| formula | system | functional | remark | In 1s BE shift (initial state only) vs. mean In BE of the defect-free film [eV] | change in the atom's initial-state In 1s binding energy on introducing the defect [eV] |
|---|---|---|---|---|---|
| a-In-Zn-O (cation ratio In:Zn = 5:1) | In atom (neighbours O at 2.15, 2.23, 2.33, 2.34, 2.51 and 2.56 Å; H at 1.73 Å; nearest metal Zn at 3.29 Å; 1.73 Å from the defect) at an O vacancy with one H 2.8 Å away (charge -1; as H on metal; the missing O was bonded to 3 In; the metals nearest to the vacant site are In at 1.5 Å, In at 1.9 Å, In at 2.3 Å, In at 2.8 Å and In at 3.4 Å) | r²SCAN | not checked against measurements; a learned potential made the glass; metals trap two of the electrons, and in HSE06 such forms are almost never as stable as charge +1; without the cell's charged background, about 0.2 eV higher per unit of positive charge; with the core hole its sign may differ | 0.22 | -0.36 |